Simulation summary

a learned potential, harmonic, on a structure that the potential relaxed and DFT didn't predicts that Sr23BeHf4O32 in Cm has a lowest optical phonon at Γ (negative if imaginary) by a learned potential of 67 cm⁻¹, a highest phonon at Γ without the LO shift by a learned potential of 847 cm⁻¹, a lowest phonon among the waves that double the cell (negative if imaginary) by a learned potential of 44 cm⁻¹, a most imaginary phonon (negative, or 0 if there is none) by a learned potential of 0 cm⁻¹, a top of the phonon spectrum by a learned potential of 862 cm⁻¹ and a mean phonon frequency by a learned potential of 275 cm⁻¹.

r2SCAN gives ScInO in R-3m, rhombohedral a density of 5.52 g/cm³, an energy above competing phases of 102 meV/atom, a cohesive energy of 5.31 eV/atom and a states at Fermi level of 0.44 per eV per atom.

HSE06+D3 gives ottemannite tin sesquisulfide a net moment of 0.00 μB per atom.

r2SCAN+rVV10 predicts that cobalt hexafluorozirconate in R-3, rhombohedral has a largest atomic moment of 2.62 μB, a magnetisation of 0.00 T and a lead of parallel spins over the best other order of -1 meV per magnetic atom.

a learned potential (on structures that it relaxed and DFT didn't) predicts that Sc6WO12 in R-3, rhombohedral (ion: O, by: vacancy, directions: 1) has a migration barrier for O by vacancies along the easiest path, by a learned potential of 1.09 eV.

r2SCAN gives a (10-10)-oriented Dy2Mn12P7 surface in P-6, hexagonal an adsorption energy of whole NH3 in r2SCAN of -1.04 eV.

r2SCAN gives Nb3AlB8 in P6/mmm, hexagonal a volume of 9.1 Å³ per atom.

r2SCAN gives CaF2-type cobalt disilicide a root-mean-square Fermi velocity of 7.98 10⁵ m/s, a plasma frequency along a of 6.54 eV, a plasma frequency along b of 6.54 eV and a plasma frequency along c of 6.54 eV.

r2SCAN+rVV10 gives H_i in CaTlBi2 in P4/mmm, tetragonal a binding energy of one added H atom of -0.85 eV, a volume that one added H atom takes up of 6.1 Å³ and a change of the cell's net moment with one H atom added of 0.00 μB.

r2SCAN+rVV10 gives Bi3SbTe2 in P3m1, trigonal a net moment of 0.00 μB per atom.

r2SCAN+U gives BaMoO3 in P4/mmm, tetragonal a net moment of 0.00 μB per atom.

r2SCAN gives FeHf7Zr8O32 in I-42m, tetragonal a highest vibration at Γ, without the longitudinal shift of 746 cm⁻¹.

r2SCAN predicts that a (10-12)-oriented Zr4Re3 surface in P6/mmm, hexagonal has a surface energy of 2.31 J/m².

r2SCAN gives gallium(II) sulfide in Pnnm, orthorhombic (remark: no self-trapped carrier was found) a hole self-trapping energy of 0.00 eV.

r2SCAN+U predicts that double perovskite Ca2CrSbO6 has a bulk modulus of 176 GPa.

r2SCAN predicts that a (100)-oriented NiRh2S4 surface in Fd-3m, cubic has a surface energy of 0.79 J/m².

r2SCAN gives La2MgIrO6 in P2_1/c, monoclinic a net moment of 0.00 μB per atom.

r2SCAN+rVV10 gives Ir2S7 in Pmmn, orthorhombic a net moment of 0.00 μB per atom.

r2SCAN gives Zr7As4 in C2/m a bulk modulus of 133 GPa.

HSE06 predicts that Be2GeSiN4 in Pc, monoclinic has a calculated least direct gap of 6.17 eV, a density of 4.17 g/cm³ and an energy above competing phases of 3 meV/atom.

r2SCAN predicts that SrYCuTe3 in Cmcm, orthorhombic has an electronic permittivity by r2SCAN of 8.23.

r2SCAN+rVV10 gives ScZr2Bi in I-4 (remark: the magnetic order is undecided) a largest atomic moment of 0.19 μB, a magnetisation of 0.06 T, a size of the spin polarisation at Fermi level of 23 % and a lead of parallel spins over the best other order of 2 meV per magnetic atom.

revTPSS predicts that TaRu3 in P-6m2 has a volume of 14.4 Å³ per atom.

r2SCAN predicts that PbGaO(BO3) in Pnma, orthorhombic has a depth of the self-trapped hole's level of 1.01 eV and a hole self-trapping energy of 0.275 eV.

r2SCAN, against HSE06's band edges gives As_Si in GeSiS4 in I-4, tetragonal a defect's donor level, below the conduction-band bottom of 1.59 eV, a defect's acceptor level, above the valence-band top of 2.14 eV and a defect's deepest level, from the nearer band edge of 1.59 eV.

r2SCAN predicts that a (211)-oriented Ta4VSi3 surface in I4/mcm, tetragonal has a surface energy of 2.62 J/m².

r2SCAN gives PdCu3Ga8 in P4/mmm a density of 7.62 g/cm³, an energy above competing phases of 25 meV/atom, a cohesive energy of 3.37 eV/atom and a states at Fermi level of 0.26 per eV per atom.

r2SCAN+rVV10 predicts that the (11-22) surface of Ti2SnO6 in P-31m has a surface energy of 1.40 J/m².

r2SCAN predicts that a (10-11)-oriented CaRh3B2 surface in P6/mmm, hexagonal has a work function of 3.75 eV.

r2SCAN predicts that Sc2Ni2Hg in Cmmm, orthorhombic has an energy of formation of -0.48 eV per atom.

the study of a defect (r2SCAN+rVV10, against HSE06's band edges) gives Pd_i in In3GaSb4 in P-43m, cubic a defect's formation energy in mid-gap, under the growth that favours it of 1.38 eV.

r2SCAN+rVV10 predicts that La2InBi4 in P-4m2, tetragonal has an energy of formation of -0.75 eV per atom.